First-principles data

reaction Ru(C2H5)Cp(CO)2* → Ru(C2H5)Cp(CO)* + CO* on Ru(10-15) precovered with 11.8 H per nm², 1.69 nm² of surface per periodic cell; rev-vdW-DF2 (remark: this method missed its lab check on clean surfaces' barriers; the saddle has no imaginary mode on a rigid slab; it binds differently on the clean surface); ETS(covered) − ETS(clean), both relative to the gas phase 1.34 eV